Computed values

Al2SrSi2O8 [P-3] was studied in r2SCAN+rVV10, where its V/N equals 13.6 Å³/atom.
Au2InSb [Pm] ([010] axis strained uniaxially by +1.5%) was studied in DFT (r2SCAN), where its V/N equals 22.2 Å³/atom.